DFT results

rev-vdW-DF2 predicts that Al(C2H5)F on Al/Rh-terminated RhAl(110) has an Al–F bond length in the adsorbate of 1.83 Å.
rev-vdW-DF2 gives Al(CH3CH(CH2)CH3)2F adsorbed on Al-terminated γ-TiAl(110) an Al–F bond length in the adsorbate of 1.88 Å.